We ran r2SCAN on RbMgCrBr6 (P312) and found that its energy of formation is -1.62 eV/atom.
We ran N12 on Ga2Ag2Te3Se (Fmm2) and found that its energy of formation is -0.25 eV/atom.
When Sn5S8Se2 (C2/m) is calculated with PET-MAD-S 1.6+D3(BJ) (machine-learned potential), the energy of formation is -0.57 eV/atom.
When Sn3SiO8 (P2/m) is calculated with MACE-MPA-0+D3(BJ) (machine-learned potential), the energy of formation is -2.09 eV/atom.
We ran r2SCAN on PdCoCaGe2 (I-4m2) (remark: doubtful: it includes the strain energy of another functional's geometry) and found that its energy of formation is -0.55 eV/atom.
We ran LDA on Ru2AgCu3 (Amm2) and found that its energy of formation is 0.48 eV/atom.
We ran MACE-MPA-0 (machine-learned potential) on Sn5Ge3Si4 (P3m1) and found that its energy of formation is 0.10 eV/atom.
We ran HSE06 on HgGa2Te2Se2 (P1) and found that its energy of formation is -0.50 eV/atom.
We ran PBEsol on Zn3Pt3PdMn (Pmmm) and found that its energy of formation is -0.51 eV/atom.
When AuPtRhTi (I-4m2) is calculated with r2SCAN+SOC (remark: doubtful: it includes the strain energy of another functional's geometry), the energy of formation is -0.65 eV/atom.
When Cu5Si (P-62m) is calculated with PET-OMAD-S (machine-learned potential), the energy of formation is -0.10 eV/atom.
When La2Ni2Pd4B (I4/mmm) is calculated with r2SCAN, the energy of formation is -0.55 eV/atom.
When Cd6TeSe5 (P1) is calculated with r2SCAN (remark: doubtful: it includes the strain energy of another functional's geometry), the energy of formation is -0.61 eV/atom.
When SrCF (C2/m) is calculated with r2SCAN, the energy of formation is -2.22 eV/atom.
We ran MACE-MPA-0 (machine-learned potential) on WV2B6 (P6/mmm) and found that its energy of formation is -0.54 eV/atom.
When BaAs3 (P21/c) is calculated with r2SCAN, the energy of formation is -0.77 eV/atom.
When Zr12AlGaO2 (R-3) is calculated with PBEsol, the energy of formation is -0.82 eV/atom.
When LaRu2GeSi (I4mm) is calculated with r2SCAN, the energy of formation is -0.85 eV/atom.
We ran MACE-MPA-0 (machine-learned potential) on CsLi3TaNb3S12 (R-3) and found that its energy of formation is -0.85 eV/atom.
When Zn3Se2Te (P63mc) is calculated with BEEF-vdW (remark: doubtful: it includes the strain energy of another functional's geometry), the energy of formation is -0.60 eV/atom.
We ran BEEF-vdW on Ru2V5 (C2/m) (remark: doubtful: it includes the strain energy of another functional's geometry) and found that its energy of formation is -0.30 eV/atom.
When AgMg3Ca4Sr4 (P1) is calculated with vdW-DF-cx (remark: doubtful: it includes the strain energy of another functional's geometry), the energy of formation is -0.05 eV/atom.
When Ga2InP2Sb (Cm) is calculated with PBEsol, the energy of formation is -0.22 eV/atom.
When NbLiO2 (R3m) is calculated with r2SCAN+D3(BJ), the energy of formation is -2.63 eV/atom.